First-principles data

ZrRh3B in Pm-3m, holes / r2SCAN with spin–orbit coupling (remark: The undoped crystal's own electrons and holes change the coefficient by 10 μV/K or more up to 10²⁰ per cm³ at 300 K, up to 10²⁰ at 600 K and up to 10²¹ at 900 K, and the second set's often at heavier doping and lower temperature too. Those values, of which some even have their sign reversed, hang on the overlap, and on giving electrons and holes the same relaxation time. r2SCAN can close a real gap. HSE06 gives these bands no gap) / Seebeck coefficient α for a doping density of 1e+18/cm³ at 600 K: -5 μV K⁻¹ / Seebeck coefficient α for a doping density of 1e+19/cm³ at 600 K: -3 μV K⁻¹ / Seebeck coefficient α for a doping density of 1e+20/cm³ at 600 K: 25 μV K⁻¹ / Seebeck coefficient α for a doping density of 1e+21/cm³ at 600 K: 111 μV K⁻¹
BaSb2O6 (barium antimonate) in P-31m, trigonal / DFT (r2SCAN) / one-dimensional r.m.s. amplitude of vibration of barium atoms at 0 K: 0.039 angstrom / one-dimensional r.m.s. amplitude of vibration of antimony atoms at 0 K: 0.031 angstrom / one-dimensional r.m.s. amplitude of vibration of oxygen atoms at 0 K: 0.056 angstrom
Cu2WO4 (copper tungsten oxide) in P-1, triclinic, electron carriers / r2SCAN with spin–orbit coupling (remark: The undoped crystal's own electrons and holes change the coefficient by 10 μV/K or more up to 10¹⁸ per cm³ at 900 K, and the second set's often at heavier doping and lower temperature too. Those values hang on the gap, and on giving electrons and holes the same relaxation time. r2SCAN usually makes a gap too narrow. HSE06 gives these bands a gap of 2.29 eV) / Seebeck coefficient α for a doping density of 1e+18/cm³ at 300 K: -698 μV K⁻¹ / Seebeck coefficient α for a doping density of 1e+19/cm³ at 300 K: -500 μV K⁻¹ / Seebeck coefficient α for a doping density of 1e+20/cm³ at 300 K: -304 μV K⁻¹ / Seebeck coefficient α for a doping density of 1e+21/cm³ at 300 K: -127 μV K⁻¹
Ag2BiZnF8 (silver bismuth zinc fluoride) in P2/m, monoclinic / DFT (r2SCAN) (remark: has imaginary modes) / largest imaginary phonon frequency: -77 cm-1
RhSbS in Pca21, orthorhombic, at a temperature of 600 K / DFT (r2SCAN) / lattice contribution to the thermal conductivity along a within one grain of size 100 nm: 5.4 W/mK / phonon thermal conductivity in the b direction inside one 100 nm grain: 4.5 W/mK / phonon thermal conductivity in the c direction inside one 100 nm grain: 6.0 W/mK
Sr3Bi2Se6 (strontium bismuth selenide) in R-3m, rhombohedral / r2SCAN+rVV10 / one-dimensional r.m.s. amplitude of vibration of strontium atoms at 0 K: 0.042 angstrom / one-dimensional r.m.s. amplitude of vibration of bismuth atoms at 0 K: 0.038 angstrom / one-dimensional r.m.s. amplitude of vibration of selenium atoms at 0 K: 0.045 angstrom
MnGeSe3 in P21/m, monoclinic / r2SCAN+rVV10 / mean force-constant self-term for Mn: 131 N/m / mean force-constant self-term for Ge: 99 N/m / mean force-constant self-term for Se: 88 N/m
In2AlP3 (indium aluminum phosphide) in I-4m2, tetragonal, electron carriers / HSE06 with spin–orbit coupling / Seebeck coefficient α for a doping density of 1e+18/cm³ at 900 K: -561 μV K⁻¹ / Seebeck coefficient α for a doping density of 1e+19/cm³ at 900 K: -373 μV K⁻¹ / Seebeck coefficient α for a doping density of 1e+20/cm³ at 900 K: -222 μV K⁻¹ / Seebeck coefficient α for a doping density of 1e+21/cm³ at 900 K: -115 μV K⁻¹